r²SCAN-D4//ωB97X-D3(BJ) run on gas-phase ligand exchange Ir(acac)(CO)2 + Zn(C2H5)2 → Ir(C2H5)(CO)2 + Zn(C2H5)(acac), acac: acetylacetonate (remark: not checked against measurements) finished: ΔrH(298 K) = 23.3 kJ mol⁻¹
PW6B95-D3(BJ)//ωB97X-D3(BJ) run on the gas-phase addition MoOF4 + SiH4 → Mo(SiH3)(OH)F4 (remark: not checked against measurements; a species has a lower, rearranged form) finished: ΔrH(298 K) = 97.7 kJ mol⁻¹